Calculated properties

DFT (PBEsol) gives the HgGeSb2(11-20) surface (R3m) (9.0 Å film) a surface energy per unit area of 0.33 J/m^2.

PBE0@PBE gives the (010) surface of Al3AsSb2 (Imm2) (6.3 Å film) an IP of 5.82 eV.